* SiHMe3 adsorbed on bare Cu(111), molecular adsorbate, areal density 1.14 nm⁻²: r2SCAN+rVV10 surface preparation energy (distortion to the adsorption geometry) 0.02 eV, adsorbate preparation energy 0.07 eV, interaction term of the adsorption energy, with adsorbate and surface in their deformed geometries -0.77 eV, ΔEc,nl on adsorption (nonlocal dispersion term) -0.38 eV
* SiMe3Cl adsorbed on chlorinated monoclinic HfO2(-111), with 2.3 terminal Cl and 6.9 bridging Cl per nm², coverage 0.76 per nm², intact: r2SCAN+rVV10 surface preparation energy (distortion to the adsorption geometry) 0.01 eV, adsorbate preparation energy 0.01 eV, interaction term of the adsorption energy, with adsorbate and surface in their deformed geometries -0.43 eV, ΔEc,nl on adsorption (nonlocal dispersion term) -0.29 eV
* MgCp2 adsorbed on TiN(111), with a full layer of O in the places of the next N, and H on one O in three, molecular adsorbate, areal density 1.08 nm⁻²: r2SCAN+rVV10 (remark: an idealized termination) surface preparation energy (distortion to the adsorption geometry) 0.01 eV, adsorbate preparation energy 0.02 eV, interaction term of the adsorption energy, with adsorbate and surface in their deformed geometries -0.76 eV, ΔEc,nl on adsorption (nonlocal dispersion term) -0.47 eV
* ZrCp(NMe2)3 adsorbed on Si(100)-(2×1), with one Cl on each dimer atom, molecular adsorbate, areal density 0.85 nm⁻²: r2SCAN+rVV10 (remark: the gap nearly closes, so it's sensitive to the cell and method) surface preparation energy (distortion to the adsorption geometry) 0.00 eV, adsorbate preparation energy 0.02 eV, interaction term of the adsorption energy, with adsorbate and surface in their deformed geometries -0.62 eV, ΔEc,nl on adsorption (nonlocal dispersion term) -0.48 eV
* Ta(NtBu)(NEtMe)3 adsorbed on α-cristobalite SiO2(101) with 4.9 single silanols per nm², molecular adsorbate, areal density 0.61 nm⁻²: r2SCAN+rVV10 surface preparation energy (distortion to the adsorption geometry) 0.21 eV, adsorbate preparation energy 0.15 eV, interaction term of the adsorption energy, with adsorbate and surface in their deformed geometries -1.49 eV, ΔEc,nl on adsorption (nonlocal dispersion term) -0.65 eV
* 3-hexyne adsorbed on hydroxylated α-Al2O3(0001), with 15.3 bridging OH per nm², coverage 0.73 per nm², intact: r2SCAN+rVV10 surface preparation energy (distortion to the adsorption geometry) 0.03 eV, adsorbate preparation energy 0.01 eV, interaction term of the adsorption energy, with adsorbate and surface in their deformed geometries -0.81 eV, ΔEc,nl on adsorption (nonlocal dispersion term) -0.38 eV
* hexafluoroacetylacetone (enol) adsorbed on bare Co(0001), molecular adsorbate, areal density 0.68 nm⁻²: r2SCAN+rVV10 surface preparation energy (distortion to the adsorption geometry) 0.28 eV, adsorbate preparation energy 2.61 eV, interaction term of the adsorption energy, with adsorbate and surface in their deformed geometries -4.79 eV, ΔEc,nl on adsorption (nonlocal dispersion term) -0.84 eV
* atomic Cl adsorbed on W(110), with half a layer of O in threefold hollows (2×1), surface coverage 0.88 /nm²: r2SCAN+rVV10 surface preparation energy (distortion to the adsorption geometry) 0.15 eV, interaction term of the adsorption energy, with adsorbate and surface in their deformed geometries -4.11 eV, ΔEc,nl on adsorption (nonlocal dispersion term) -0.22 eV, change in zero-point vibrational energy on adsorption 0.03 eV, maximum harmonic frequency of the adsorbate 280 cm⁻¹
* acetylacetone (enol) adsorbed on bare Ge(100), with buckled dimers (p(2×2)), molecular adsorbate, areal density 0.78 nm⁻²: r2SCAN+rVV10 surface preparation energy (distortion to the adsorption geometry) 0.52 eV, adsorbate preparation energy 2.59 eV, interaction term of the adsorption energy, with adsorbate and surface in their deformed geometries -4.36 eV, ΔEc,nl on adsorption (nonlocal dispersion term) -0.40 eV
* InMe3 adsorbed on hydroxylated monoclinic ZrO2(-111), with 4.5 bridging OH per nm², molecular adsorbate, areal density 0.75 nm⁻²: r2SCAN+rVV10 (remark: a bond of the surface opens) surface preparation energy (distortion to the adsorption geometry) 0.50 eV, adsorbate preparation energy 0.59 eV, interaction term of the adsorption energy, with adsorbate and surface in their deformed geometries -2.50 eV, ΔEc,nl on adsorption (nonlocal dispersion term) -0.43 eV
* AlMe2(OiPr) adsorbed on Ir(111), with a quarter layer of O in fcc hollows (2×2), coverage 0.98 per nm², intact: r2SCAN+rVV10 (remark: at best metastable, as a reacted form is lower in r2SCAN+rVV10) surface preparation energy (distortion to the adsorption geometry) 0.27 eV, adsorbate preparation energy 0.93 eV, interaction term of the adsorption energy, with adsorbate and surface in their deformed geometries -3.61 eV, ΔEc,nl on adsorption (nonlocal dispersion term) -0.76 eV
* 1,3-dimethylimidazol-2-ylidene adsorbed on Mo(110), with half a layer of O in threefold hollows (2×1), coverage 0.89 per nm², intact: r2SCAN+rVV10 surface preparation energy (distortion to the adsorption geometry) 0.51 eV, adsorbate preparation energy 0.23 eV, interaction term of the adsorption energy, with adsorbate and surface in their deformed geometries -2.69 eV, ΔEc,nl on adsorption (nonlocal dispersion term) -0.59 eV
* AlEt3 adsorbed on bare InP(110), molecular adsorbate, areal density 0.68 nm⁻²: r2SCAN+rVV10 surface preparation energy (distortion to the adsorption geometry) 0.22 eV, adsorbate preparation energy 0.60 eV, interaction term of the adsorption energy, with adsorbate and surface in their deformed geometries -2.56 eV, ΔEc,nl on adsorption (nonlocal dispersion term) -0.50 eV
* NH3 adsorbed on fluorinated rutile GeO2(110) with 5.6 terminal and 5.6 bridging F per nm², molecular adsorbate, areal density 0.93 nm⁻²: r2SCAN+rVV10 surface preparation energy (distortion to the adsorption geometry) 0.03 eV, adsorbate preparation energy 0.00 eV, interaction term of the adsorption energy, with adsorbate and surface in their deformed geometries -0.41 eV, ΔEc,nl on adsorption (nonlocal dispersion term) -0.11 eV, change in zero-point vibrational energy on adsorption 0.06 eV, maximum harmonic frequency of the adsorbate 3608 cm⁻¹
* dicobalt hexacarbonyl tert-butylacetylene adsorbed on bare NiSi(010), in the setting Pnma, whose b is the shortest axis, molecular adsorbate, areal density 0.44 nm⁻²: r2SCAN+rVV10 (remark: partly dissociated, with a bond stretched by over 18%; the thin slab distorts; the surface is metastable, as it has a lower form; a bond of the surface opens) surface preparation energy (distortion to the adsorption geometry) 0.87 eV, adsorbate preparation energy 5.35 eV, interaction term of the adsorption energy, with adsorbate and surface in their deformed geometries -9.32 eV, ΔEc,nl on adsorption (nonlocal dispersion term) -1.17 eV